Simulation summary

At the RPBE//rev-vdW-DF2 level, Al(C2H5)3 adsorbed on Al-terminated θ-CuAl2(001) precovered with 1.1 hfac per nm² (1.83 nm² cell, hfac: hexafluoroacetylacetonate) (remark: the same calculation in rev-vdW-DF2 missed its lab check on clean surfaces; the surface itself rearranges) shows an adsorption energy (negative if bound) of 0.43 eV.

At the optB88-vdW//rev-vdW-DF2 level, Ni(EtCp)2 adsorbed on Ni/Si-terminated NiSi(111) precovered with 2.6 N(CH3)2 per nm² (1.54 nm² cell) (remark: the same calculation in rev-vdW-DF2 missed its lab check on clean surfaces) shows an adsorption energy (negative if bound) of -1.81 eV and a change in adsorption energy from the clean surface (positive if weaker) of 0.41 eV.